Calculated properties

[r2SCAN+rVV10] SiTe2 in P21/c: monolayer electron affinity = 3.68 eV, layer thickness d (between outermost atomic centres) = 3.78 angstrom, interlayer d-spacing of the bulk = 6.63 angstrom, distance of closest approach between atoms of different layers = 3.86 angstrom
[r2SCAN+rVV10] monoclinic Br8 La2 Sn1 in C2/m: monolayer electron affinity = 3.66 eV, layer thickness d (between outermost atomic centres) = 4.33 angstrom, interlayer d-spacing of the bulk = 6.33 angstrom, distance of closest approach between atoms of different layers = 3.80 angstrom
[r2SCAN+rVV10] hexagonal moly disulfide in P6₃/mmc: monolayer electron affinity = 4.42 eV, layer thickness d (between outermost atomic centres) = 3.11 angstrom, layer strain upon isolation from the bulk = 0.0 %, interlayer d-spacing of the bulk = 6.26 angstrom, distance of closest approach between atoms of different layers = 3.64 angstrom
[r2SCAN+rVV10] triclinic F12 Hg1 Sb2 in P1̄: monolayer electron affinity = 7.12 eV, layer thickness d (between outermost atomic centres) = 7.58 angstrom, interlayer d-spacing of the bulk = 8.30 angstrom, distance of closest approach between atoms of different layers = 2.81 angstrom
[r2SCAN+rVV10] triclinic O21 S6 Sb2 in P1̄: monolayer electron affinity = 4.16 eV, layer thickness d (between outermost atomic centres) = 13.25 angstrom, interlayer d-spacing of the bulk = 12.10 angstrom, distance of closest approach between atoms of different layers = 2.90 angstrom
[r2SCAN+rVV10] Bi2Te3 in C2/m: monolayer electron affinity = 4.10 eV, layer thickness d (between outermost atomic centres) = 6.63 angstrom, interlayer d-spacing of the bulk = 7.64 angstrom, distance of closest approach between atoms of different layers = 3.77 angstrom
[r2SCAN+rVV10] monoclinic Ni1 Se2 Te1 in P2₁: monolayer electron affinity = 4.01 eV, layer thickness d (between outermost atomic centres) = 2.59 angstrom, interlayer d-spacing of the bulk = 4.22 angstrom, distance of closest approach between atoms of different layers = 3.29 angstrom
[r2SCAN+rVV10] Pd(SO4)2·2H2O in P21/c: monolayer electron affinity = 6.85 eV, layer thickness d (between outermost atomic centres) = 4.74 angstrom, interlayer d-spacing of the bulk = 6.59 angstrom, distance of closest approach between atoms of different layers = 1.64 angstrom